Simulation summary

Ag1 Al3 Ni2 (space group P2/m)
functional: DFT-r2SCAN
Ni-site bond length averaged over the 12 nearest neighbours: 2.663 Å